{"formula": "single gas-phase pair of neutral Sc and Hg atoms", "case": "lowest-energy electronic solution found, vs. two non-interacting atoms", "xc": "scalar-relativistic LDA", "remark": "not checked against measurements", "interaction energy (2.2 Å apart) [eV]": 0.756, "interaction energy (2.4 Å apart) [eV]": -0.015, "interaction energy (2.6 Å apart) [eV]": -0.309, "interaction energy (2.8 Å apart) [eV]": -0.442}
{"formula": "an isolated pair of neutral Ti and Sn atoms", "case": "lowest electronic state found, relative to the separate atoms", "xc": "scalar-relativistic r2SCAN", "remark": "not checked against measurements", "interaction energy (0.6 Å apart) [eV]": 1037.7, "interaction energy (0.7 Å apart) [eV]": 597.9, "interaction energy (0.8 Å apart) [eV]": 367.3, "interaction energy (0.9 Å apart) [eV]": 237.4}
{"formula": "single gas-phase pair of neutral Se and Sb atoms", "case": "lowest-energy electronic solution found, vs. two non-interacting atoms", "xc": "scalar-relativistic LDA", "remark": "not checked against measurements", "interaction energy (1.3 Å apart) [eV]": 52.99, "interaction energy (1.4 Å apart) [eV]": 33.91, "interaction energy (1.5 Å apart) [eV]": 20.84, "interaction energy (1.6 Å apart) [eV]": 11.87, "interaction energy (1.8 Å apart) [eV]": 1.639, "interaction energy (2 Å apart) [eV]": -2.745}
{"formula": "single gas-phase pair of neutral Cr and Pt atoms", "case": "lowest-energy electronic solution found, vs. two non-interacting atoms", "xc": "scalar-relativistic LDA", "remark": "not checked against measurements; lacks spin-orbit coupling, which matters here", "interaction energy (1 Å apart) [eV]": 140.9, "interaction energy (1.1 Å apart) [eV]": 84.26, "interaction energy (1.2 Å apart) [eV]": 50.09, "interaction energy (1.3 Å apart) [eV]": 28.87, "interaction energy (1.4 Å apart) [eV]": 15.90, "interaction energy (1.5 Å apart) [eV]": 7.877}
{"formula": "single gas-phase pair of neutral Cl and Ni atoms", "case": "lowest-energy electronic solution found, vs. two non-interacting atoms", "xc": "scalar-relativistic Hartree-Fock", "remark": "not checked against measurements", "interaction energy (0.2 Å apart) [eV]": 9033.0, "interaction energy (0.25 Å apart) [eV]": 5640.5, "interaction energy (0.3 Å apart) [eV]": 3672.3, "interaction energy (0.35 Å apart) [eV]": 2458.6, "interaction energy (0.4 Å apart) [eV]": 1705.9, "interaction energy (0.45 Å apart) [eV]": 1228.3}
{"formula": "single gas-phase pair of neutral Ga and Sn atoms", "case": "lowest-energy electronic solution found, vs. two non-interacting atoms", "xc": "scalar-relativistic r2SCAN", "remark": "not checked against measurements", "interaction energy (0.7 Å apart) [eV]": 729.3, "interaction energy (0.8 Å apart) [eV]": 449.7, "interaction energy (0.9 Å apart) [eV]": 279.0, "interaction energy (1 Å apart) [eV]": 171.8, "interaction energy (1.1 Å apart) [eV]": 106.6, "interaction energy (1.2 Å apart) [eV]": 67.09}
{"formula": "an isolated pair of neutral O and Zn atoms", "case": "lowest electronic state found, relative to the separate atoms", "xc": "scalar-relativistic r2SCAN", "remark": "not checked against measurements", "interaction energy (0.125 Å apart) [eV]": 11406.6, "interaction energy (0.15 Å apart) [eV]": 8210.2, "interaction energy (0.2 Å apart) [eV]": 4651.9, "interaction energy (0.25 Å apart) [eV]": 2907.4, "interaction energy (0.3 Å apart) [eV]": 1958.6, "interaction energy (0.35 Å apart) [eV]": 1351.2}
{"formula": "single gas-phase pair of neutral He and Ca atoms", "case": "lowest-energy electronic solution found, vs. two non-interacting atoms", "xc": "scalar-relativistic MP2", "remark": "not checked against measurements", "interaction energy (0.25 Å apart) [eV]": 682.4, "interaction energy (0.3 Å apart) [eV]": 473.6, "interaction energy (0.35 Å apart) [eV]": 335.9, "interaction energy (0.4 Å apart) [eV]": 242.9, "interaction energy (0.45 Å apart) [eV]": 179.3, "interaction energy (0.5 Å apart) [eV]": 135.1}
{"formula": "single gas-phase pair of neutral Rb and Nb atoms", "case": "lowest-energy electronic solution found, vs. two non-interacting atoms", "xc": "scalar-relativistic ωB97M-V", "remark": "not checked against measurements", "interaction energy (1.3 Å apart) [eV]": 60.06, "interaction energy (1.4 Å apart) [eV]": 40.40, "interaction energy (1.5 Å apart) [eV]": 27.24, "interaction energy (1.6 Å apart) [eV]": 18.30, "interaction energy (1.8 Å apart) [eV]": 8.055, "interaction energy (2 Å apart) [eV]": 3.392}
{"formula": "single gas-phase pair of neutral Zn and Bi atoms", "case": "lowest-energy electronic solution found, vs. two non-interacting atoms", "xc": "scalar-relativistic PBE0", "remark": "not checked against measurements", "interaction energy (0.35 Å apart) [eV]": 8666.4, "interaction energy (0.4 Å apart) [eV]": 5972.0, "interaction energy (0.45 Å apart) [eV]": 4231.8, "interaction energy (0.5 Å apart) [eV]": 3030.8, "interaction energy (0.6 Å apart) [eV]": 1602.4, "interaction energy (0.7 Å apart) [eV]": 908.2}
{"formula": "single gas-phase pair of neutral F and Al atoms", "case": "lowest-energy electronic solution found, vs. two non-interacting atoms", "xc": "scalar-relativistic CCSD(T)", "remark": "not checked against measurements", "interaction energy (1.4 Å apart) [eV]": -5.488}
{"formula": "an isolated pair of neutral N and Pd atoms", "case": "lowest electronic state found, relative to the separate atoms", "xc": "scalar-relativistic MP2", "remark": "not checked against measurements", "interaction energy (0.15 Å apart) [eV]": 10556.3, "interaction energy (0.2 Å apart) [eV]": 6191.8, "interaction energy (0.25 Å apart) [eV]": 3873.0, "interaction energy (0.3 Å apart) [eV]": 2526.5, "interaction energy (0.35 Å apart) [eV]": 1719.1, "interaction energy (0.4 Å apart) [eV]": 1217.2}
{"formula": "an isolated pair of neutral Mn and As atoms", "case": "lowest electronic state found, relative to the separate atoms", "xc": "scalar-relativistic PBE0", "remark": "not checked against measurements", "interaction energy (0.25 Å apart) [eV]": 8697.3, "interaction energy (0.3 Å apart) [eV]": 5666.2, "interaction energy (0.35 Å apart) [eV]": 3907.8, "interaction energy (0.4 Å apart) [eV]": 2652.4, "interaction energy (0.45 Å apart) [eV]": 1837.0, "interaction energy (0.5 Å apart) [eV]": 1311.9}
{"formula": "single gas-phase pair of neutral H and Bi atoms", "case": "lowest-energy electronic solution found, vs. two non-interacting atoms", "xc": "scalar-relativistic PBE0", "remark": "not checked against measurements", "interaction energy (0.07 Å apart) [eV]": 8885.9, "interaction energy (0.1 Å apart) [eV]": 5054.6, "interaction energy (0.125 Å apart) [eV]": 3444.5, "interaction energy (0.15 Å apart) [eV]": 2452.5, "interaction energy (0.2 Å apart) [eV]": 1369.8, "interaction energy (0.25 Å apart) [eV]": 851.5}
{"formula": "single gas-phase pair of neutral Cu and Sr atoms", "case": "lowest-energy electronic solution found, vs. two non-interacting atoms", "xc": "scalar-relativistic MP2", "remark": "not checked against measurements", "interaction energy (0.8 Å apart) [eV]": 312.8, "interaction energy (0.9 Å apart) [eV]": 185.6, "interaction energy (1 Å apart) [eV]": 114.6, "interaction energy (1.5 Å apart) [eV]": 12.23, "interaction energy (1.6 Å apart) [eV]": 7.857, "interaction energy (1.8 Å apart) [eV]": 3.139}
{"formula": "single gas-phase pair of neutral Ti and Cu atoms", "case": "lowest-energy electronic solution found, vs. two non-interacting atoms", "xc": "scalar-relativistic LDA", "remark": "not checked against measurements", "interaction energy (1.1 Å apart) [eV]": 41.75, "interaction energy (1.2 Å apart) [eV]": 24.77, "interaction energy (1.3 Å apart) [eV]": 14.34, "interaction energy (1.4 Å apart) [eV]": 7.953, "interaction energy (1.5 Å apart) [eV]": 4.031, "interaction energy (1.6 Å apart) [eV]": 1.582}